Calculated properties

Crystal & Case & Method & Remark & Result \\
\hline
polar orthorhombic (space group No. 29) Hf$_{0.5}$Zr$_{0.5}$O$_{2}$ with Si on 3.12% of cation sites and uncompensated V_O on 1.56% of the O sublattice & 0 GPa, Zr$_{16}$Hf$_{15}$SiO$_{63}$ quasirandom supercell, single configuration & HSE06 & not checked against measurements & lattice parameter a 5.265 Å; lattice parameter b 5.037 Å; cell parameter c 5.078 Å \\
vacancy-compensated Ca-doped Pca2₁ Hf$_{0.5}$Zr$_{0.5}$O$_{2}$, Ca on 9.38% of cation sites and vacancies on 4.69% of O sites & 0 GPa, Zr$_{15}$Hf$_{14}$Ca$_{3}$O$_{61}$ quasirandom supercell, single configuration & HSE06 & not checked against measurements; the polar phase is strongly distorted; a more distorted form of the stress-free polar phase is lower & lattice parameter a 5.250 Å; lattice parameter b 5.077 Å; cell parameter c 5.140 Å \\
La-doped rutile TiO$_{2}$ with 2 La replacing Ti and 1 O vacancy per 8 formula units & lowest-energy configuration found, (110) film epitaxially strained to SnO$_{2}$, space group P1, axes of the ideal rutile cell with a ≤ b & r2SCAN+rVV10 & not checked against measurements; the rutile cell is probably only metastable; the rutile cell is partly reconstructed; for one orientation of the dopants & lattice parameter a 4.860 Å; b 4.981 Å; unit-cell edge length c 3.230 Å; V/f.u. 37.64 Å³; maximum deviation of the cell angles from 90° 14.4 ° \\
vacancy-compensated Ca-doped Pca2₁ Hf$_{0.5}$Zr$_{0.5}$O$_{2}$, Ca on 3.12% of cation sites and vacancies on 1.56% of O sites & (001) epitaxial film, -2% biaxial strain, alloy modeled by one Zr$_{16}$Hf$_{15}$CaO$_{63}$ SQS & LDA & not checked against measurements & lattice parameter a 5.095 Å; lattice parameter b 4.901 Å; cell parameter c 5.109 Å \\
perovskite SrHfO3 with 4 Ca for Sr in 8 formula units & one quasi-random cell, stress-free, space group Pm, pseudocubic axes a ≤ b ≤ c & r2SCAN+rVV10 & not checked against measurements & lattice parameter a 4.024 Å; b 4.027 Å; unit-cell edge length c 4.035 Å; V/f.u. 65.39 Å³ \\
perovskite LaScO3 & (001) film at -2% biaxial strain, space group P21/m, pseudocubic axes a ≤ b & LDA & not checked against measurements & lattice parameter a 3.913 Å; b 3.913 Å; unit-cell edge length c 4.066 Å; V/f.u. 62.24 Å³; mean bridging-anion bond angle between neighbouring octahedra 148.5 °; maximum deviation of the cell angles from 90° 1.0 ° \\
iron-doped wurtzite AlN (16.7% of cation sites) & 0 GPa, Al$_{40}$Fe$_{8}$N$_{48}$ quasirandom supercell, single configuration & r2SCAN+rVV10 & not checked against measurements; an electronic state is unsure & lattice parameter a 3.126 Å; cell parameter c 5.007 Å \\
8-formula-unit anatase TiO$_{2}$ cell containing 1 substitutional Ca_Ti and 2 interstitial H_i & most stable of the configurations tested, unstressed, P1 space group, axes in the ideal anatase setting with a ≤ b & PBEsol & not checked against measurements & lattice parameter a 3.720 Å; b 3.807 Å; unit-cell edge length c 10.247 Å; V/f.u. 36.28 Å³; maximum deviation of the cell angles from 90° 0.6 ° \\
vacancy-compensated Al-doped Pca2₁ Hf$_{0.75}$Zr$_{0.25}$O$_{2}$, Al on 12.5% of cation sites and vacancies on 3.12% of O sites & 0 GPa, Hf$_{21}$Zr$_{7}$Al$_{4}$O$_{62}$ quasirandom supercell, single configuration & r2SCAN+rVV10 & not checked against measurements & lattice parameter a 5.259 Å; lattice parameter b 4.982 Å; cell parameter c 5.038 Å \\
Ga-substituted AlN in the layered hexagonal phase, kept flat, with Ga at 8.33% cation-site occupancy & 0 GPa, Al$_{44}$Ga$_{4}$N$_{48}$ quasirandom supercell, single configuration & PBEsol & - & lattice parameter a 3.302 Å; cell parameter c 4.186 Å \\
polar orthorhombic (Pca21) HfO2 with Er on 6.25% of the cation sites and compensating vacancies on 1.56% of the O sites & (111) film at -2% biaxial strain, one quasi-random Hf30Er2O63 cell & r2SCAN+rVV10 & not checked against measurements & lattice parameter a 5.193 Å; lattice parameter b 4.997 Å; cell parameter c 5.048 Å \\
perovskite SrTiO$_{3}$ with 6 Sr replaced by Ca in a supercell of 8 formula units & one quasi-random supercell, stress: none, space group: P42mc, pseudocubic axes: a ≤ b ≤ c & r2SCAN+rVV10 & not checked against measurements & lattice parameter a 3.824 Å; b 3.824 Å; unit-cell edge length c 3.876 Å; V/f.u. 56.67 Å³ \\